Computed values

At the PET-OMat-S (machine-learned potential) level, a neutral Pt interstitial in fluorite-type PtGa2 (space group Fm-3m) (24-atom cell, Pt-rich) shows an E_f of -0.46 eV.

According to MACE-MPA-0 (machine-learned potential), a neutral aluminum vacancy (V_Al) (site 3 of 6) in Al6InP7 (space group Cm) (42 atoms per supercell, pure elements as reference) has an E_f of 3.98 eV.

At the PET-OMAD-S+D3(BJ) (machine-learned potential) level, a neutral iodine-on-sulfur antisite (I_S) (site 3 of 4) in Sb4S4BrI3 (space group Pm) (24 atoms per supercell, pure elements as reference) shows an E_f of 0.60 eV.

According to DFT-PBE, a neutral germanium vacancy (V_Ge) (6-fold site) in Pt4Ge3Si3 (space group P-6m2) (30 atoms per supercell, pure elements as reference) has an E_f of 1.14 eV.

According to DFT-PBE, a neutral copper-on-indium antisite (Cu_In) in InCuGeSe4 (space group I-4) (35 atoms per supercell, pure elements as reference) (remark: doubtful: it includes the strain energy of another functional's geometry) has an E_f of 1.49 eV.

According to DFT-PBEsol, a neutral H interstitial in SrPt2 (space group Fd-3m) (24-atom cell, Pt-rich) (remark: doubtful: it includes the strain energy of another functional's geometry) has an E_f of -0.04 eV.

According to DFT-PBE, a neutral Zn interstitial in MgZn2O3 (space group P3m1) (under +0.75% of biaxial strain in the (0001) plane ({111} on the underlying cubic axes), 24-atom cell, from the pure elements) has an E_f of 3.84 eV.

At the PET-MAD-S 1.6 (machine-learned potential) level, a neutral tin-on-scandium antisite (Sn_Sc) in SnLiSc (space group F-43m) (24 atoms per supercell, pure elements as reference) shows an E_f of 1.65 eV.

According to revPBE, a neutral lithium-on-tantalum antisite (Li_Ta) in LiNbO3-type lithium tantalate (40 atoms per supercell, pure elements as reference) (remark: doubtful: it includes the strain energy of another functional's geometry) has an E_f of 13.23 eV.

At the DFT-PBEsol level, a neutral titanium vacancy (V_Ti) in AlB2-type titanium diboride (supercell of 24 atoms, under boron-rich conditions) (remark: doubtful: it includes the strain energy of another functional's geometry) shows an E_f of 2.60 eV.

According to SevenNet-l3i5 (machine-learned potential), a neutral strontium vacancy (V_Sr) in Pd2SrAs2 (space group I4/mmm) (25 atoms per supercell, pure elements as reference) (remark: doubtful: the cell's symmetry or starting geometry may have kept it from a lower structure) has an E_f of 3.03 eV.

According to DFT-PBE, a neutral aluminum vacancy (V_Al) (site 2 of 2) in Al2GaIn3As6 (space group P3m1) (36 atoms per supercell, pure elements as reference) (remark: doubtful: it includes the strain energy of another functional's geometry) has an E_f of 2.58 eV.